First-principles data

orthorhombic GeS (Pnma), +3.6% shear strain between [010] and [001] by r2SCAN+rVV10 => strong-absorption onset (α = 10 μm⁻¹) 2.137 eV, optical reflectance for 589 nm light 39.26 %, refractive index at 589 nm 4.318, refractive index at 193 nm 1.576, 193 nm extinction coefficient 2.767; vs observed: unstrained GeS (Pnma): refractive index = 3.267 (at 589 nm)
wurtzite gallium(III) arsenide (P6<sub>3</sub>mc, #186) by GGA-PBEsol => strong-absorption onset (α = 10 μm⁻¹) 1.946 eV, optical reflectance for 589 nm light 40.22 %, refractive index at 589 nm 4.358, 589 nm extinction coefficient 0.671, refractive index at 193 nm 1.015, 193 nm extinction coefficient 2.556; vs observed: GaAs (F-43m): refractive index = 3.6 (at 1-2 THz)
Ga8N2AsP3Sb2 (C2) by GGA-PBEsol => strong-absorption onset (α = 10 μm⁻¹) 1.778 eV, optical reflectance for 589 nm light 44.77 %, refractive index at 589 nm 4.499, 589 nm extinction coefficient 1.531, refractive index at 193 nm 1.297, 193 nm extinction coefficient 2.645
rhombohedral sulphur, biaxially strained by -2.25% in the (11-20) plane by LDA => strong-absorption onset (α = 10 μm⁻¹) 2.868 eV, optical reflectance for 589 nm light 22.41 %, refractive index at 589 nm 2.798, 589 nm extinction coefficient 0.019, refractive index at 193 nm 1.816, 193 nm extinction coefficient 0.517; vs observed: unstrained S (orthorhombic, Fddd): refractive index = 2.04 (at 589 nm)
tetragonal BIT by r2SCAN0 => strong-absorption onset (α = 10 μm⁻¹) 5.429 eV, optical reflectance for 589 nm light 17.01 %, refractive index at 589 nm 2.404, 589 nm extinction coefficient 0.000, refractive index at 193 nm 3.536, 193 nm extinction coefficient 1.268; vs observed: Bi4Ti3O12 (phase not stated): refractive index = 2.6725 (at 589 nm)
Cs<sub>5</sub>AuO<sub>2</sub>Se (P4/mmm, #123), keeping the Cs<sub>5</sub>AuO<sub>2</sub>Te lattice by B1WC => strong-absorption onset (α = 10 μm⁻¹) 3.505 eV, optical reflectance for 589 nm light 9.669 %, refractive index at 589 nm 1.903, 589 nm extinction coefficient 0.000, refractive index at 193 nm 1.587, 193 nm extinction coefficient 0.769
In<sub>4</sub>Al<sub>2</sub>Sb<sub>3</sub>As<sub>3</sub> (P-4m2, #115) by TASK => strong-absorption onset (α = 10 μm⁻¹) 2.215 eV, optical reflectance for 589 nm light 30.82 %, refractive index at 589 nm 3.450, refractive index at 193 nm 1.398, 193 nm extinction coefficient 2.498
orthorhombic cesium lead tribromide, uniaxial strain ε = -2.4% along [010] by r²SCAN => strong-absorption onset (α = 10 μm⁻¹) 4.208 eV, optical reflectance for 589 nm light 12.53 %, refractive index at 589 nm 2.096, 589 nm extinction coefficient 0.000, refractive index at 193 nm 1.260, 193 nm extinction coefficient 1.483
Mg<sub>2</sub>SnSiAs<sub>4</sub> (I-4, #82), biaxially strained by -2% in the (100) plane by mTASK => strong-absorption onset (α = 10 μm⁻¹) 2.877 eV, optical reflectance for 589 nm light 23.90 %, refractive index at 589 nm 2.913, 589 nm extinction coefficient 0.000, refractive index at 193 nm 2.139, 193 nm extinction coefficient 2.124
AlIn<sub>2</sub>GaN<sub>4</sub> (I-4, #82) by HSE => strong-absorption onset (α = 10 μm⁻¹) 3.122 eV, optical reflectance for 589 nm light 19.74 %, refractive index at 589 nm 2.597, 589 nm extinction coefficient 0.072, refractive index at 193 nm 2.579, 193 nm extinction coefficient 1.014
SiGeO4 (I-4) by optB88-vdW => strong-absorption onset (α = 10 μm⁻¹) 5.411 eV, optical reflectance for 589 nm light 6.366 %, refractive index at 589 nm 1.675, 589 nm extinction coefficient 0.000, refractive index at 193 nm 1.928, 193 nm extinction coefficient 0.844
BaLaFeTiO<sub>6</sub> (I-4, #82) by HSE (remark: not the ground state) => strong-absorption onset (α = 10 μm⁻¹) 4.131 eV, optical reflectance for 589 nm light 15.25 %, refractive index at 589 nm 2.281, 589 nm extinction coefficient 0.000, refractive index at 193 nm 2.622, 193 nm extinction coefficient 1.030
wurtz-stannite Cu<sub>2</sub>CdSiSe<sub>4</sub> by r²SCAN => strong-absorption onset (α = 10 μm⁻¹) 2.413 eV, optical reflectance for 589 nm light 27.86 %, refractive index at 589 nm 3.211, refractive index at 193 nm 2.216, 193 nm extinction coefficient 1.825
BaZrO<sub>3</sub> (BZO) (I4/mcm, #140), +6.75% shear, axes [100] and [001] by r²SCAN => strong-absorption onset (α = 10 μm⁻¹) 4.481 eV, optical reflectance for 589 nm light 13.74 %, refractive index at 589 nm 2.178, 589 nm extinction coefficient 0.000, refractive index at 193 nm 2.682, 193 nm extinction coefficient 1.087
coesite (silicon dioxide) (C2/c, #15) by GW (G₀W₀@r2SCAN) => strong-absorption onset (α = 10 μm⁻¹) 10.64 eV, optical reflectance for 589 nm light 4.102 %, refractive index at 589 nm 1.508, 589 nm extinction coefficient 0.000, refractive index at 193 nm 1.579, 193 nm extinction coefficient 0.000; vs observed: refractive index = 1.599 (coesite, monoclinic, at 589 nm)
PbSrAsBr (R3m, #160) by HSE => strong-absorption onset (α = 10 μm⁻¹) 2.499 eV, optical reflectance for 589 nm light 27.23 %, refractive index at 589 nm 3.179, 589 nm extinction coefficient 0.106, refractive index at 193 nm 1.078, 193 nm extinction coefficient 2.012